Computed values

C6H8N4S (#15) by r2SCAN+rVV10 => formation energy -0.03 eV/atom
Tl2MgF8 (#12) by DFT-HSE06 => theoretical band gap 4.26 eV
Ba2(CN2)F2(0001) surface (#164) by DFT-r2SCAN => surface energy 0.38 J/m2
FeB-type HfSi (Pnma) by a learned potential, quasi-harmonic to first order, on a structure that the potential relaxed and DFT didn't => mean linear thermal expansion at 300 K by a learned potential 7.3 10⁻⁶/K, mean linear thermal expansion from 300 to 1000 K by a learned potential 7.9 10⁻⁶/K, mean Grüneisen parameter at 300 K by a learned potential 1.58, thermal pressure coefficient at 300 K by a learned potential 3.41 MPa/K, thermal expansion along a at 300 K by a learned potential 7.5 10⁻⁶/K, thermal expansion along b at 300 K by a learned potential 7.9 10⁻⁶/K